formula  space group  case  method  remark  result
Zr3In(001) slab  I4/mmm, No. 139  -  the study of adsorption in HSE06 (starting from r²SCAN's structures)  -  HSE06 ΔE_ads(H) -1.23 eV
Na3VSe4(101) slab  P-421c, No. 114  slab: large  the study of adsorption in HSE06 (starting from r²SCAN+rVV10's structures)  -  HSE06 ΔE_ads(H) 0.00 eV
HfGe(001) slab  Pnma, No. 62  -  the study of adsorption in HSE06 (starting from r²SCAN's structures)  -  HSE06 ΔE_ads(H) -0.02 eV; HSE06 ΔE_ads(N) -0.60 eV; E_ads(H) − E_ads(N) (HSE06) 0.57 eV
HfTaMoPb(001) slab  C2/m, No. 12  -  the study of adsorption in HSE06 (starting from r²SCAN's structures)  -  HSE06 ΔE_ads(H) 0.72 eV
Nd2Bi2Ti3O12  Aea2  (100) surface  the study of adsorption in HSE06 (starting from r²SCAN's structures)  -  HSE06 ΔE_ads(H) 0.07 eV
TiZnAl5As7(1-32) slab  P1, No. 1  -  the study of adsorption in HSE06 (starting from r²SCAN+rVV10's structures)  on one of two sides that nearly tie  HSE06 ΔE_ads(H) -0.61 eV
Li3Rh4AgCd4Sn4(110) slab  P-43m, No. 215  -  the study of adsorption in HSE06 (starting from r²SCAN+rVV10's structures)  on one of two sides that nearly tie  HSE06 ΔE_ads(H) -0.40 eV
Rb2CuAs(100) slab  Cmcm, No. 63  slab: large  the study of adsorption in HSE06 (starting from r²SCAN+rVV10's structures)  at this coverage  HSE06 ΔE_ads(H) 0.47 eV